Task: estimate the ωB97X-D3(BJ) result for the transition state of the gas-phase protolysis InH2(CH3) + H2 → InH3 + CH4 (singlet path).
Answer: In-C distance (breaking bond) 2.39 Å, In-C Mayer bond order (breaking bond) 0.57, H-H distance (breaking bond) 1.06 Å, H-H Mayer bond order (breaking bond) 0.42, In-H distance (forming bond) 1.96 Å and In-H Mayer bond order (forming bond) 0.45